CoAl in Pm-3m, no. 221 (in shear on (112) along [-1-11], other stresses relaxed) was studied in DFT-PBEsol, where its Cauchy shear stress at 42% shear strain equals 12.3 GPa and its Cauchy shear stress at 45.5% shear strain equals 11.7 GPa.
An ordered substitutional alloy with P occupying 1/8 of the As sites in GaAs in F-43m, no. 216 (neutral Ga8As7P cell of symmetry F-43m, in shear on (111) along [11-2], other stresses relaxed) was studied in DFT-PBEsol, where its Cauchy shear stress at 21% shear strain equals 4.88 GPa, its Cauchy shear stress at 24.5% shear strain equals 5.10 GPa, its Cauchy shear stress at 28% shear strain equals 5.15 GPa and its Cauchy shear stress at 31.5% shear strain equals 5.03 GPa.
ZrS2 in P-3m1 (1T polytype, in shear on (0001) along [2-1-10], other stresses relaxed) was studied in rev-vdW-DF2 (remark: the indices depend on the axes' setting, which may be turned 180° about c from the usual one), where its Cauchy shear stress at 1.4% shear strain equals 0.14 GPa, its Cauchy shear stress at 3.5% shear strain equals 0.33 GPa, its Cauchy shear stress at 7% shear strain equals 0.54 GPa, its Cauchy shear stress at 8.8% shear strain equals 0.56 GPa, its Cauchy shear stress at 10.5% shear strain equals 0.55 GPa and its Cauchy shear stress at 14% shear strain equals 0.45 GPa.
CuAl2 in I4/mcm, no. 140 (C16 structure, in shear on (110) along [001], other stresses relaxed) was studied in DFT (r2SCAN) (remark: past the first instability in r2SCAN), where its Cauchy shear stress at 24.5% shear strain equals 7.83 GPa.
Within DFT-PBEsol, Mo3Al in Pm-3n, no. 223 (Cr3Si-type structure, in shear on (011) along [100], other stresses relaxed) is found to have a Cauchy shear stress at 1.4% shear strain of 1.56 GPa, a Cauchy shear stress at 3.5% shear strain of 3.89 GPa, a Cauchy shear stress at 7% shear strain of 7.70 GPa, a Cauchy shear stress at 10.5% shear strain of 11.3 GPa, a Cauchy shear stress at 14% shear strain of 14.7 GPa and a Cauchy shear stress at 17.5% shear strain of 17.8 GPa.
AlN in F-43m, no. 216 (in shear on (111) along [11-2], other stresses relaxed) was studied in RPBE, where its Cauchy shear stress at 21% shear strain equals 9.56 GPa, its Cauchy shear stress at 24.5% shear strain equals 10.3 GPa, its Cauchy shear stress at 28% shear strain equals 11.0 GPa, its Cauchy shear stress at 31.5% shear strain equals 11.6 GPa, its Cauchy shear stress at 35% shear strain equals 12.1 GPa and its Cauchy shear stress at 36.8% shear strain equals 12.1 GPa.
Within DFT (r2SCAN), ZrO2 in Pca2_1, no. 29 (polar orthorhombic structure, axes b < c < a, in shear on (110) along [001], other stresses relaxed) (remark: past the peak, where the crystal may have given way) is found to have a Cauchy shear stress at 8.3% shear strain of 5.35 GPa.
An ordered substitutional alloy with N occupying 1/8 of the P sites in InP in F-43m, no. 216 (neutral In8P7N cell of symmetry F-43m, in shear on (111) along [11-2], other stresses relaxed) was studied in RPBE, where its Cauchy shear stress at 1.4% shear strain equals 0.34 GPa, its Cauchy shear stress at 3.5% shear strain equals 0.80 GPa, its Cauchy shear stress at 7% shear strain equals 1.52 GPa, its Cauchy shear stress at 10.5% shear strain equals 2.13 GPa, its Cauchy shear stress at 14% shear strain equals 2.64 GPa and its Cauchy shear stress at 17.5% shear strain equals 3.07 GPa.